RbMgBiCl6 in P312, external pressure of 1.5 GPa / HSE06 / theoretical minimum vertical band gap: 5.080 eV / median photon energy hν for optical transitions: 10.22 eV
SrCu3Ge4O12 in Im-3 / PBEsol (remark: doubtful: two programs disagree under PBEsol) / second-order elastic constant C11: 385.4 GPa / Poisson's ratio (Hill): 0.254 / polycrystalline longitudinal sound velocity: 7.579 km/s
SnZr2S3Se3 in R3 / HSE06+D3(BJ) (remark: doubtful: it includes the strain energy of another functional's geometry) / heat of formation: -1.2 eV atom⁻¹
ZrRuIr2 in P4/mmm / PBEsol / bulk modulus B: 283 GPa
RbGeCl3 in Amm2 / WC / directional harmonic mean hole mass ⟨1/m_h*⟩⁻¹: 0.173 m_e
SrAg3 in Pnma / HSE06 / theoretical band gap: 0.0 eV
Co2PtFe4 in I4mm / EAM (force field) (remark: doubtful: it relaxed to a cell whose proportions differ from the given one's by over 8%) / lowest zone-center optical phonon frequency (negative if imaginary): 99.09 cm⁻¹
GaB4AsSb4 in Cm / r2SCAN / theoretical density: 5.898 g/cc / mean distance to the closest neighbouring atom: 2.247 angstrom / cell parameter a: 12.47 angstrom / b: 3.760 angstrom / c: 9.289 angstrom / conventional-cell β: 119.2 deg